{"compound": "reaction Ru(Me-amd)2(CO)2* → Ru(Me-amd)2(CO)* + CO* on Ru(0001) precovered with 23.9 B per nm²", "system": "1.59 nm² cell, Me-amd: N,N'-dimethylacetamidinate", "method": "harmonic transition-state theory on rev-vdW-DF2", "remark": "this method missed its lab check on clean surfaces' barriers; the barrier may be too high, as the path starts above the reactants' lowest state; the surface itself rearranges; the search may have missed a lower arrangement of the layer; may be too fast, as any rise to the separated fragments isn't counted", "log10 of the reaction probability per collision from the gas (300 °C)": -10.7}
{"compound": "4H-SiC", "space_group": "P63mc", "system": "Ca on C's site, 4H polytype, hexagonal (h) C site, charge +3, 1 unpaired electron, Ca relaxed off the site, no free-carrier scattering, 1e20 defects/cm³, 300 K, relaxation-time approximation", "method": "PBEsol (partly with r2SCAN force constants) + T-matrix and Boltzmann transport", "remark": "the same calculation in r2SCAN missed its lab check on dopants that give free carriers; the defect's scattering is probably a little low; leaves out scattering by the defect's spin or reorientation; may not be converged in the phonon mesh; rough, as its electronic state depends on the k-points", "phonon frequency (below which 50% of the heat is carried) [THz]": 2.0, "phonon mean free path (below which 50% of the heat is carried) [nm]": 1100}
{"compound": "amorphous oxide of In and Ga in the atomic ratio 2:1", "system": "In atom (bonded to 6 O; 2.71 Å from the defect) at interstitial H (charge -1; as a hydroxyl; nearest metals Ga at 2.4 Å, In at 2.5 Å, In at 2.7 Å, In at 2.9 Å and In at 3.0 Å)", "method": "HSE06 on r2SCAN geometries", "remark": "such values missed their lab check, which had only other elements; a learned potential made the glass; the structure isn't a minimum in HSE06; it may ionize in a larger cell; metals trap two of the electrons, and in HSE06 such forms are almost never as stable as charge +1", "quadrupole coupling C_Q of ¹¹⁵In [MHz]": 358}
{"compound": "zinc-blende boron phosphide", "space_group": "F-43m", "system": "substitutional Pt impurity at the B site", "method": "G0W0 from r2SCAN + r2SCAN relaxation energies", "remark": "spin-orbit coupling matters here, and is left out; less sure for a partly filled d or f shell; a charge may not be stable; not converged with the cell's size; not checked against measurements", "transition level above valence band (+2/+1) [eV]": 0.14}
{"compound": "O vacancy decorated with 2 F atoms near the amorphous Hf₀.₅Zr₀.₅O₂/amorphous SiO₂ interface", "system": "in the amorphous Hf₀.₅Zr₀.₅O₂, 1.2 Å away from interface 1", "method": "HSE", "remark": "one site in one model; a nearby site is lower; a lower state of another sort isn't counted; a lower structure may be missing; includes a wider rearrangement of the stack; not checked against measurements", "binding energy (positive if bound) relative to 2 free F atoms (Fermi level at the VBM of amorphous Hf0.5Zr0.5O2) [eV]": 4.09, "binding energy (positive if bound) relative to 2 free F atoms (Fermi level at mid-gap of amorphous Hf0.5Zr0.5O2) [eV]": 9.40}
{"compound": "bare AlN(10-10)", "system": "ordered monolayer of C6H6O (R-OH → RO* + H*, R = phenyl, H* on a surface anion), 2.59 molecules per nm², 2 per cell", "method": "rev-vdW-DF2", "mean number of bonds to the surface [per molecule]": 1.5, "mean bond length from the molecule's O to the surface's Al [Å]": 1.82, "bond length from the molecule's C to the surface's Al [Å]": 2.25}
{"compound": "F⁻-induced Si–C bond scission in Si(OH)₃–CH₃ (low-k SiCOH cluster model) in aqueous solution", "system": "explicit solvation by 6 further H2O, 1 mol dm⁻³ etchant, by an associative mechanism", "method": "LC-ωPBE-D3(BJ)/SMD//B3LYP-D4", "remark": "this method missed its lab check", "Gibbs energy barrier at 25 °C (largest rise from the reactants or any minimum reached first) [kJ/mol]": 164.1, "log10 of the Eyring rate per bond in s⁻¹ (25 °C, 1 mol/L of etchant)": -16.0}
{"compound": "amorphous phase of GeSe₂", "system": "reaction Se-Se + H2 → Se-H + H-Se of one molecule with one Se-Se bond, at a representative 2.34 Å bond whose attacked Se binds 1 Se and 1 Ge and whose leaving Se binds 1 Se and 1 Ge at 102° to the bond", "method": "transition-state theory on r2SCAN+rVV10", "remark": "not checked against measurements; a learned potential made the glass; other bonds change too; no tunnelling or back reaction", "log10 of the prefactor in s⁻¹ (including the zero-point term, 25 °C)": 13.0, "log10 of the rate constant in s⁻¹ (once the molecule is beside the bond, 400 °C)": -1.1, "log10 of the rate per bond in s⁻¹ (in equilibrium with the gas at 1 bar, 400 °C)": -8.0, "log10 of the prefactor in s⁻¹ (including the zero-point term, 400 °C)": 12.6, "log10 of the rate constant in s⁻¹ (once the molecule is beside the bond, 900 °C)": 4.6, "log10 of the rate per bond in s⁻¹ (in equilibrium with the gas at 1 bar, 900 °C)": -1.6}
{"compound": "zirconium silicate", "space_group": "I4₁/amd", "system": "substitutional Ga impurity at the Si site, Δμi = 0 for all elements, relative to the elemental phases", "method": "r2SCAN with HSE06 band edges", "remark": "not checked against measurements", "formation energy with Fermi level in mid gap [eV]": 3.96, "most stable charge with Fermi level in mid gap [e]": -1}
{"compound": "reaction Ir(cod)(Cp)* → Ir(cod)* + (Cp)* on Ir(211) precovered with 7.7 NH per nm²", "system": "1.82 nm² cell, cod: 1,5-cyclooctadiene", "method": "harmonic transition-state theory on rev-vdW-DF2", "remark": "this method missed its lab check on clean surfaces' barriers; an adsorbate's ring lies on the surface, and has nearly left its metal; a lower path may have been missed; DFT didn't follow the whole path; may be too fast, as any rise to the separated fragments isn't counted", "log10 of the forward rate constant in s⁻¹ (200 °C)": -6.7, "log10 of the forward rate constant in s⁻¹ (300 °C)": -3.1, "log10 of the forward rate constant in s⁻¹ (400 °C)": -0.6}
{"compound": "wurtzite zinc oxide", "space_group": "P6₃mc", "system": "substitutional Ag impurity at the Zn site, minimum-energy configuration at every charge state", "method": "HSE", "remark": "a doubtful electronic state; it may have changed its form; not checked against measurements", "change in formation energy at -2% biaxial strain in the (001) plane (charge 0) [meV]": 76, "change in formation energy at +1% strain under uniaxial stress along [100] in the most favourable orientation (charge 0) [meV]": -60}
{"compound": "H-covered Si(110) with one adatom bound to each topmost Si", "system": "etch step (*Si)(*SiH)2Si(OH) + HF(g) → (*SiH)2SiF(OH) + *SiH (HF breaking the Si-Si back bond), periodic slab with a lateral area of 1.25 nm²", "method": "transition-state theory on HSE06-D3(BJ)//r2SCAN+rVV10 with a ωB97M-V cluster correction", "remark": "r2SCAN+rVV10 missed its lab check on barriers", "log10 of the rate of crossing the barrier in s⁻¹ (from the gas at 1 Torr, per free site, 25 °C)": -24.9, "log10 of the rate of crossing the barrier in s⁻¹ (from the gas at 1 Torr, per free site, 250 °C)": -12.8, "log10 of the rate of crossing the barrier in s⁻¹ (from the gas at 1 Torr, per free site, 600 °C)": -6.2, "log10 of the rate constant of crossing the barrier in s⁻¹ (from the adsorbed state, 25 °C)": -21.7, "log10 of the rate constant of crossing the barrier in s⁻¹ (from the adsorbed state, 250 °C)": -7.0, "log10 of the rate constant of crossing the barrier in s⁻¹ (from the adsorbed state, 600 °C)": 0.9}
{"compound": "a-InGaZnO (In:Ga:Zn = 1:4:1)", "system": "Ga atom (bonded to 4 O; 3.75 Å from the defect) at interstitial H (charge +1; as a hydroxyl; nearest metals Ga at 2.4 Å, Zn at 2.5 Å, In at 2.6 Å, In at 2.8 Å and Zn at 3.4 Å)", "method": "r²SCAN", "remark": "such values missed their lab check; a learned potential made the glass; the sign means little, as η is near 1", "quadrupole coupling C_Q of ⁷¹Ga [MHz]": -16.9, "field-gradient asymmetry η": 0.91}
{"compound": "unpassivated germanium (100) in the p(2×2) tilted-dimer structure", "system": "C atom (bonded to 3 H and O) of intact adsorbed SiMe3(OMe), adsorbate coverage of 0.78 per nm²", "method": "HSE06 ΔSCF on r2SCAN+rVV10 geometries", "remark": "its lab check passed, but had no case like this", "core-level C 1s binding energy (from the vacuum level of the adsorbate-free surface, calibrated to one measured line) [eV]": 291.53}
{"compound": "CH₃CNC(CH)CH₂* dissociating to CH₂C(CH)N* + CH₃C* on Al/Cu-terminated θ-CuAl₂ (101)", "method": "harmonic transition-state theory on optB88-vdW//rev-vdW-DF2", "remark": "the same calculation in rev-vdW-DF2 missed its lab check on barriers; the surface itself rearranges; a lower minimum than the products' lies just after the saddle", "log10 of the backward rate constant in s⁻¹ (300 °C, per site at unit coverages)": 0.0}
{"compound": "gaseous ScH(iPr)2⁺", "system": "doublet, cation of: hydridodiisopropylscandium", "method": "ωB97X-D3(BJ)", "lowest Hirshfeld spin population on one isopropyl ligand": 0.00, "highest Hirshfeld spin population on one isopropyl ligand": 0.87}
{"compound": "densified non-crystalline SiO₂", "system": "reaction Si-O + H2 → Si-H + H-O of one molecule with one Si-O bond, one scissile bond of 1.65 Å selected for a low-lying transition state, with 4 O around the target Si and 2 Si around the leaving O, whose other bond is at 123° to it", "method": "rev-vdW-DF2 on r2SCAN+rVV10 geometries", "remark": "barely checked against measurements; the glass is a bond-switching model; probably about 0.2 eV too low, to judge by coupled cluster on molecules", "transition-state energy (relative to the free gas and the empty glass) [eV]": 1.80, "activation barrier (from the molecule's lowest state beside the bond) [eV]": 1.71}
{"compound": "wurtzite-structure AlN with 6.25% anion-site occupancy by oxygen and 2.08% charge-compensating metal-site vacancies", "system": "(0001) film at +1% biaxial strain, Al47N45O3 cell, uniform polarization reversal through the layered hexagonal structure", "method": "r2SCAN+rVV10", "volume per cation site (at the transition state) [Å³]": 18.41, "c/a ratio (at the transition state)": 1.380, "calculated band gap (at the transition state) [eV]": 4.25}
{"compound": "dissociation of adsorbed Si₃H₈ into adsorbed SiH₃SiHSiH₃ and adsorbed H on the Si-terminated (011) surface of PtSi (b < a < c setting) precovered with 5.1 F per nm²", "system": "simulation cell of 1.58 nm² in the surface plane", "method": "optB88-vdW//rev-vdW-DF2", "remark": "the same calculation in rev-vdW-DF2 missed its lab check on clean surfaces' barriers; it may split as it lands", "activation barrier from the adsorbed reactant [eV]": 0.44}
{"compound": "amorphous oxide of In and Zn in the atomic ratio 1:1", "system": "In atom (bonded to 5 O at 2.09 to 2.24 Å), defect-free, melt-quenched sample 7", "method": "r²SCAN", "remark": "such values missed their lab check, which had only other elements; a learned potential made the glass", "quadrupole coupling C_Q of ¹¹⁵In [MHz]": 230, "field-gradient asymmetry η": 0.29}
{"compound": "interstitial H in amorphous In2O3 (in cells of 150 atoms)", "system": "mean over sites", "method": "HSE06 (relaxed in HSE06)", "remark": "a learned potential made the glass; not checked against measurements; the RPA puts such levels lower in energy; some of its traps are shallow in r2SCAN, and may ionise in a larger cell", "transition level below conduction band (+1/-1) [eV]": -1.29, "transition level below conduction band (+1/-1, after any downhill hop at each charge) [eV]": -1.32}
{"compound": "CH2CH2I adsorbed on Rh(111) precovered with 5.0 I per nm²", "system": "1.01 nm² cell", "method": "rev-vdW-DF2", "remark": "this method missed its lab check on clean surfaces; an adsorbed state may be short-lived", "formation energy (against CH4(g), HI(g) and H2(g)) [eV]": 1.63}
{"compound": "polar orthorhombic (space group No. 29) Hf₀.₅Zr₀.₅O₂ with Mg on 3.12% of cation sites, compensating V_O on 1.56% and uncompensated V_O on 1.56% of O sites", "system": "stress-free cell, one SQS of composition Zr₁₆Hf₁₅MgO₆₂, uniform +P to -P reversal, polar ↔ spacer layers", "method": "r²SCAN", "remark": "the same calculation in r2SCAN+rVV10 missed its lab check; real films switch at far lower fields", "intrinsic coercive field from the path's steepest slope (forward) [MV/cm]": 10.2, "intrinsic coercive field from the path's steepest slope (backward) [MV/cm]": 8.7}
{"compound": "m-zirconia", "system": "substitutional Mn impurity at the Zr site, total magnetic moment 4 μB for q = -1 and 5 μB for q = -2", "method": "DD-r2SCAN", "remark": "such barriers missed their lab check, and real ones can be far lower", "Marcus capture barrier (electron capture at charge -1) [eV]": 0.34}